DFT results

dolomite-type SrB2SnO6 (space group R-3, No. 148), (0001) biaxial strain, ε∥ = +3%, ε⊥ = 0 | HSE06@PBE | calculated Eg^dir 5.368 eV
In4TeSeS2 (space group P3m1, No. 156) | GW (G₀W₀@PBE) | calculated Eg^dir 0.735 eV
Li3SbTe4 (space group P-43m, No. 215) | PBEsol0 | calculated Eg^dir 2.172 eV
MoWTe4, 2D slab | WC | calculated Eg^dir 1.074 eV